Simulation summary

Crystal & Space group & System & Functional & Remark & Result \\
\hline
Cu$_{2}$Se & Pn$\bar{3}$m & - & DFT (PBEsol) & - & elastic constant C$_{11}$ 61.42 GPa; elastic constant C$_{12}$ 60.48 GPa; elastic constant C$_{44}$ -1.20 GPa \\
TaGe & F-43m & - & DFT (PBEsol) & doubtful: the cell is unstable against strain in DFT & elastic constant C$_{11}$ 103.9 GPa; elastic constant C$_{12}$ 93.62 GPa; elastic constant C$_{44}$ -15.87 GPa \\
Al$_{2}$GaNSb$_{2}$ & P3m1 & - & PET-OMat-S (machine-learned potential) & - & elastic constant C$_{11}$ -1.74 GPa; elastic constant C$_{12}$ 99.88 GPa; elastic constant C$_{13}$ 38.12 GPa; elastic constant C$_{33}$ 116.6 GPa; elastic constant C$_{44}$ 19.10 GPa \\
C & R$\bar{3}$m & - & rev-vdW-DF2 & doubtful: the cell is unstable against strain in DFT & elastic constant C$_{11}$ 1034 GPa; elastic constant C$_{12}$ 179.6 GPa; elastic constant C$_{13}$ -5.32 GPa; elastic constant C$_{33}$ 41.24 GPa; elastic constant C$_{44}$ -65.11 GPa \\
YScO$_{3}$ & P3m1 & - & MACE-MPA-0 (machine-learned potential) & doubtful: the cell is unstable against strain in DFT & elastic constant C$_{11}$ 230.0 GPa; elastic constant C$_{12}$ 131.8 GPa; elastic constant C$_{13}$ 93.52 GPa; elastic constant C$_{33}$ 160.8 GPa; elastic constant C$_{44}$ 76.29 GPa \\
La$_{2}$YLuO$_{6}$ & P3m1 & - & MACE-MPA-0 (machine-learned potential) & - & elastic constant C$_{11}$ 180.7 GPa; elastic constant C$_{12}$ 139.1 GPa; elastic constant C$_{13}$ 87.77 GPa; elastic constant C$_{33}$ 147.9 GPa; elastic constant C$_{44}$ 64.33 GPa \\
Y$_{3}$GaN$_{4}$ & R$\bar{3}$m & fixed Y$_{3}$ScN$_{4}$ cell & SevenNet-0 (machine-learned potential) & - & elastic constant C$_{11}$ 197.5 GPa; elastic constant C$_{12}$ 134.6 GPa; elastic constant C$_{13}$ 79.94 GPa; elastic constant C$_{33}$ 263.0 GPa; elastic constant C$_{44}$ 44.93 GPa \\
RuPt$_{2}$Ni$_{2}$Si$_{4}$ & P3m1 & - & MACE-MPA-0 (machine-learned potential) & - & elastic constant C$_{11}$ 170.1 GPa; elastic constant C$_{12}$ 153.4 GPa; elastic constant C$_{13}$ 108.8 GPa; elastic constant C$_{33}$ 200.3 GPa; elastic constant C$_{44}$ -56.05 GPa \\
Li$_{2}$AgAl & Fm$\bar{3}$m & fixed Li$_{2}$AgSn cell & PET-MAD-S 1.6 (machine-learned potential) & - & elastic constant C$_{11}$ 22.47 GPa; elastic constant C$_{12}$ 22.47 GPa; elastic constant C$_{44}$ 36.09 GPa \\
NaHg3 & Pm-3m & on the lattice of NaPb3 & PET-MAD-S 1.6 (machine-learned potential) & - & elastic constant C$_{11}$ 7.66 GPa; elastic constant C$_{12}$ 7.86 GPa; elastic constant C$_{44}$ 2.91 GPa \\
Sr2NdIn & Fm-3m & - & PET-OMat-S (machine-learned potential) & - & elastic constant C$_{11}$ 13.43 GPa; elastic constant C$_{12}$ 25.28 GPa; elastic constant C$_{44}$ 18.83 GPa \\
SnO$_{2}$ & P3$_{2}$21 & - & rev-vdW-DF2 & - & elastic constant C$_{11}$ 24.58 GPa; elastic constant C$_{12}$ 19.33 GPa; elastic constant C$_{13}$ 13.38 GPa; elastic constant C$_{33}$ 46.87 GPa; elastic constant C$_{44}$ 4.34 GPa \\